Calculated properties

ordered Ge0.25Si0.75 [P-4m2], (001) biaxial strain, ε = -3% by HSE06 → calculated E_g (direct) 1.396 eV
ordered Hf0.5Zr0.5Se2 [Pmmn] by PBE0 → calculated E_g (direct) 1.708 eV
ordered Sc0.875In0.125N [P2/m], -3.6% uniaxial deformation along [001] by LDA (remark: doubtful: the gap is so narrow that the bands may be crossed or inverted) → calculated E_g (direct) 0.136 eV
InCl3, two-dimensional crystal by PBE0@PBE → calculated E_g (direct) 6.189 eV
GaS, two-dimensional crystal by RPBE+D3+SOC → calculated E_g (direct) 2.955 eV
Ti3Se2O4 [C2], +3% biaxial strain in the (001) plane by PBE0 → calculated E_g (direct) 3.024 eV
Sr2ZrTiO6 [Amm2] by LDA → calculated E_g (direct) 3.068 eV
InP, (001) biaxial strain, ε = +1.2% by r2SCAN0 → calculated E_g (direct) 2.231 eV [measured: unstrained InP (zincblende, F-43m): band gap 1.41 eV (0 K)]
BaTiO3 [Pm-3m], in the BaPbO3 lattice by PBEsol → calculated E_g (direct) 1.570 eV [measured: unstrained BaTiO3 (P4mm): smallest direct gap 3.05 eV (298 K, optical absorption)]
TiSnS4 [P3m1], at 1 GPa by HSE06 → calculated E_g (direct) 1.330 eV
Cs6OCl4 [R-3c], (0001) biaxial strain, ε = +2% by LDA → calculated E_g (direct) 1.756 eV
Al4PAs2Sb [P3m1] by r2SCAN → calculated E_g (direct) 0.946 eV